DFT results

Crystal & Theory & Remark & Rate constant k$_{hop}$(25 °C) per path, easiest direction [s⁻¹] & Rate constant k$_{hop}$(100 °C) per path, easiest direction [s⁻¹] & Rate constant k$_{hop}$(250 °C) per path, easiest direction [s⁻¹] & Rate constant k$_{hop}$(400 °C) per path, easiest direction [s⁻¹] \\
\hline
individual Au atom on the (110) surface of Ir & transition-state theory on r²SCAN+rVV10 with PBEsol's prefactor & this method missed its lab check on barriers; the program warned about an electronic state; the slab's magnetism may be an artefact & 4400 & 240000 & 2.2e+07 & 2.7e+08 \\